First-principles data

- Al adatom (single) on Al(111), top layer Al_3Ni in composition: r2SCAN+rVV10 (remark: not checked against measurements; the search for paths was incomplete; a lower route may have been missed; a lower site may have been missed; the adatom is metastable, as it's lower once it enters or rearranges the surface; it may sink or react before it hops; the adatom is partly embedded, or the surface buckles under it; the clean slab's structure differs between functionals; the added element's arrangement is assumed) hopping diffusion barrier in the easiest direction 0.799 eV
- the aqueous cleavage of the Si-N bond of Si(CH2SiH3)(OH)2-NHSiH3 (a cluster model of SiCN) by HO2⁻ (keeping its O-O bond), 3 further explicit waters, etchant at 1 mol/L, associative path: PBE0-D3(BJ)/SMD//B3LYP-D4 (remark: this method missed its lab check; ωB97M-V's Si-N barriers are far below those from measured etch rates) Gibbs energy barrier at 25 °C (largest rise from the reactants or any minimum reached first) 60.8 kJ/mol, log10 of the Eyring rate per bond in s⁻¹ (25 °C, 1 mol/L of etchant) 2.1